formula & case & functional & remark & ionization energy [eV] \\
\hline
ordered In0.5Ga0.5S & 2D form & HSEsol & doubtful & 6.8 \\